Computed values

Q: What does WC give for Mg4HgS2Te3 in Cm (remark: doubtful: it includes the strain energy of another functional's geometry)?
A: The formation energy from the elements is -0.87 eV per atom.

Q: What does DFT-PBEsol give for Sc2InSe in R-3m?
A: The formation energy from the elements is -1.05 eV per atom.

Task: estimate the DFT (r2SCAN) result for HfGe3 in Cmcm.
Answer: formation energy from the elements -0.25 eV per atom

Task: estimate the MACE-MPA-0 (machine-learned potential) result for TaCo2Cu in Fm-3m.
Answer: formation energy from the elements -0.08 eV per atom

Q: What does SevenNet-l3i5 (machine-learned potential) give for potassium hexachlororuthenate(IV) in P-3m1 (remark: doubtful: it relaxed to a cell whose proportions differ from the given one's by over 8%)?
A: The formation energy from the elements is -1.22 eV per atom.

Task: estimate the DFT-PBEsol result for Sr2CuFeO3S in P4/nmm.
Answer: formation energy from the elements -1.88 eV per atom

Q: What does BLYP give for Sr3NbN3 in Cmcm (remark: doubtful: it includes the strain energy of another functional's geometry)?
A: The formation energy from the elements is -1.27 eV per atom.

Q: What does OFR2 give for AgCu8 in P-31m (remark: doubtful: it includes the strain energy of another functional's geometry)?
A: The formation energy from the elements is 0.05 eV per atom.

Q: What does hybrid DFT (HSE06) give for Cu4Si2SeSTe4 in Cm?
A: The formation energy from the elements is -0.22 eV per atom.

Task: estimate the DFT (r2SCAN) result for Hf2Cr3Si in P6_3/mmc.
Answer: formation energy from the elements -0.21 eV per atom

Q: What does DFT (r2SCAN) give for Ba3Li3CdAu4 in Cm?
A: The formation energy from the elements is -0.59 eV per atom.

Q: What does PET-OMat-S+D3(BJ) (machine-learned potential) give for In4Te2SeS in R3m?
A: The formation energy from the elements is -0.38 eV per atom.

Q: What does MACE-MPA-0 (machine-learned potential) give for Ti3VAl2N2 in P-3m1 (P-3m1 chemical order, 0% hetero-pairs)?
A: The formation energy from the elements is -1.08 eV per atom.

Task: estimate the r2SCAN+rVV10 result for HfSnPt2Te8 in P2/m.
Answer: formation energy from the elements -0.43 eV per atom

Task: estimate the MS2 result for V2Fe in P-3m1 (remark: doubtful: it includes the strain energy of another functional's geometry).
Answer: formation energy from the elements -0.18 eV per atom

Q: What does vdW-DF2 give for Hf2TaPtS8 in P3m1?
A: The formation energy from the elements is -1.28 eV per atom.